Simulation summary

FeGeAl (I4mm) by r²SCAN (remark: without LO-TO splitting) → highest zone-center phonon frequency 404 cm-1
La2BiAs (P4/mmm), at p = 1.5 GPa by r²SCAN → density of states within about 0.2 eV of the Fermi level 0.061 states/eV per atom
pyrite-type platinum dinitride, (001)-plane biaxial strain: -1.6% by PET-MAD-S 1.6 (machine-learned potential) → volume 9.1 Å³/atom
cinnabar-type mercury(II) selenide by LDA → calculated smallest direct gap 0.614 eV; vs observed: HgSe (F-43m): band gap 0.0 eV (zero-gap material)
Fe2ZnAl (I4/mmm), spin-restricted by BEEF-vdW → density of states within about 0.4 eV of the Fermi level 1.622 states/eV per atom, energy relative to the ferromagnetic start 412.0 meV per Fe atom
C4Br4S3 (P-1), -0.75% biaxial strain in the (010) plane by r2SCAN+D3(BJ) → volume 22.7 Å³/atom
Cs2Se5 (C2/m) by PET-OMAD-S (machine-learned potential) → shear modulus (Hill average) 7.46 GPa, Young's modulus (Hill average) 18.56 GPa, Poisson's ratio (Hill average) 0.244, longitudinal speed of sound in a polycrystal 2.152 km/s, transverse speed of sound in a polycrystal 1.253 km/s, elastic Debye temperature 129.1 K
ScTe (scandium monotelluride) (P6_3/mmc), +1.5% biaxial strain parallel to (10-10), zero out-of-plane strain by HISS → energy relative to the unstrained cell 5.699 meV/atom, mean in-plane stress, positive in tension 2.320 GPa
MgScIr4 (F-43m), +0.5% [111] uniaxial strain by HSE06 → volume 16.4 Å³/atom
C5H4N2O2 (P2_1/m), at p = 1 GPa by HSE06+D3(BJ) (remark: without LO-TO splitting) → highest zone-center phonon frequency 3288 cm-1
Cd4MnPd5 (P4/mmm) by PBEsol (remark: not the ground state) → bulk modulus 140 GPa
CsK2RhO2 (I4/mmm), +3% biaxial strain parallel to (001), zero out-of-plane strain by HSE06 → largest spin moment on one atom 1.471 μB, energy relative to the unstrained cell 6.933 meV/atom, mean in-plane stress, positive in tension 1.595 GPa
MgBe3Se4 (P-43m), -1.5% biaxial strain in the (001) plane by GFN1-xTB (tight binding) → volume 18.3 Å³/atom
Ba2SnOS3 (Immm) by PBEsol → elastic Debye temperature 282.3 K
PdAu2InBi (P3m1) by MACE-MPA-0 (machine-learned potential) (remark: without LO-TO splitting) → highest zone-center phonon frequency 161 cm-1
LiHfIrSn (F-43m) by HSE06 → bulk modulus 162 GPa
Ru3Al2Si (Cmmm), (100)-plane biaxial strain: +1.5% by MACE-MPA-0 (machine-learned potential) → energy relative to the unstrained cell 7.648 meV/atom, mean in-plane stress, positive in tension 5.939 GPa
La2CrRu3P4 (P-4m2) by PET-OMat-S (machine-learned potential) → volume 17.0 Å³/atom
TaCo4Ge5 (P4/mmm) by PET-OMat-S (machine-learned potential) → formation energy -0.01 eV/atom
Ir7Pb (Fm-3m) by SG4 (remark: doubtful) → density of states within about 0.2 eV of the Fermi level 0.771 states/eV per atom
InAlSe3 (Cmc2_1) by r2SCAN+D3(BJ) → mean electron effective mass 0.21 m_e
In5AlAs4Sb2 (Pmm2), shear strain of +3.6% between the [010] and [100] directions by HSE06 → calculated band gap 0.22 eV
GaBr2I (C2/m), at p = 6 GPa by r2SCAN+D3(BJ) → volume 28.4 Å³/atom
L12 ScGa3 by r²SCAN → formation energy -0.52 eV/atom
VRh (Pmma), fixed NbRh cell by PBEsol+SOC → density of states within about 0.2 eV of the Fermi level 1.369 states/eV per atom, largest spin moment on one atom 0.783 μB, largest orbital moment on one atom, in size 0.010 μB
LiTaRuSi (F-43m) by PBEsol+DMFT → largest lasting moment of a d shell in the paramagnet 0.000 μB, largest instantaneous moment of a d shell 1.451 μB
C6H12AgN2O8 (P-1), at p = 2 GPa by r2SCAN+D3(BJ) → volume 8.3 Å³/atom
Pd9NiIn2 (P4/mmm) by PET-OMat-S (machine-learned potential) → bulk modulus 148 GPa
MnP-type MoAs (Pnma), +2.25% shear strain between [001] and [010] by HSE06 → calculated band gap 0.00 eV
MoRu3 (Pmm2), +2% [010] uniaxial strain by BLYP → calculated band gap 0.00 eV
beta-plumbous oxide, at p = 4 GPa by GLLB-SC (remark: doubtful) → hole mass (harmonic mean over directions) 1.507 m_e
FeGa4Al (I4/mcm) by PBEsol → net magnetic moment 0.07 μB/atom